Q: What does BLYP give for MnAu₂Ga (Fm3̄m)?
A: The average DOS within approximately ±0.2 eV of the Fermi level is 0.426 states/eV per atom, the average Fermi velocity is 7.685 10⁵ m/s, the spin polarization ratio near the Fermi energy is -19.61 % and the max. atomic spin moment m_s is 3.979 μB.

Task: estimate the SevenNet-l3i5 (machine-learned potential) result for VCrPt₄ (Pmmm) (-1.5% uniaxial deformation along [010]).
Answer: mean atomic volume 14.5 Å^3/atom